Calculated properties

trigonal Al5InAs4P2 (P3m1) | WC | photon energy at which the absorption coefficient reaches 10 μm⁻¹ 2.636 eV | 589 nm reflectivity 33.55 % | index of refraction at 589 nm 3.747 | extinction coefficient k at 589 nm 0.136 | index of refraction at 193 nm 1.123 | extinction coefficient k at 193 nm 2.571
monoclinic ordered GeSe0.5Te0.5 (Cm) | r2SCAN+rVV10 | photon energy at which the absorption coefficient reaches 10 μm⁻¹ 1.406 eV | 589 nm reflectivity 49.94 % | index of refraction at 589 nm 5.232 | extinction coefficient k at 589 nm 1.722 | index of refraction at 193 nm 0.956 | extinction coefficient k at 193 nm 2.179
rhombohedral YNaK2Cl6 (R-3), +3% biaxial (0001) strain at constant perpendicular cell length | DFT (PBEsol) | photon energy at which the absorption coefficient reaches 10 μm⁻¹ 5.358 eV | 589 nm reflectivity 7.393 % | index of refraction at 589 nm 1.747 | extinction coefficient k at 589 nm 0.000 | index of refraction at 193 nm 1.611 | extinction coefficient k at 193 nm 0.345
rhombohedral ordered Mg0.8Hg0.2S (R-3m) | revTPSS | photon energy at which the absorption coefficient reaches 10 μm⁻¹ 2.777 eV | 589 nm reflectivity 24.67 % | index of refraction at 589 nm 2.973 | extinction coefficient k at 589 nm 0.039 | index of refraction at 193 nm 2.291 | extinction coefficient k at 193 nm 1.998
4H-tin disulfide, uniaxial strain ε = +1% along [11-20] | r2SCAN+D3(BJ) | photon energy at which the absorption coefficient reaches 10 μm⁻¹ 2.704 eV | 589 nm reflectivity 25.77 % | index of refraction at 589 nm 3.062 | extinction coefficient k at 589 nm 0.029 | index of refraction at 193 nm 2.473 | extinction coefficient k at 193 nm 2.374 [measured: unstrained SnS2 (P-3m1): refractive index = 2.85 (in the basal plane)]
trigonal Pb2SrTe3 (P-3m1) | hybrid DFT (HSE06) | photon energy at which the absorption coefficient reaches 10 μm⁻¹ 2.313 eV | 589 nm reflectivity 40.44 % | index of refraction at 589 nm 4.489 | extinction coefficient k at 589 nm 0.127 | index of refraction at 193 nm 0.850 | extinction coefficient k at 193 nm 1.439
monoclinic ordered SnSe0.5Te0.5 (Cm), in the Pb2SeTe lattice | B3LYP | photon energy at which the absorption coefficient reaches 10 μm⁻¹ 1.845 eV | 589 nm reflectivity 45.44 % | index of refraction at 589 nm 4.954 | extinction coefficient k at 589 nm 0.932 | index of refraction at 193 nm 0.990 | extinction coefficient k at 193 nm 2.378
monoclinic Ta2YLaO8 (P2) | DFT (PBEsol) | photon energy at which the absorption coefficient reaches 10 μm⁻¹ 4.479 eV | 589 nm reflectivity 15.98 % | index of refraction at 589 nm 2.332 | extinction coefficient k at 589 nm 0.000 | index of refraction at 193 nm 2.434 | extinction coefficient k at 193 nm 1.151